When B2 TiRu [Pm-3m] is calculated with r²SCAN, the shear modulus is 118 GPa and the Young's modulus is 303 GPa.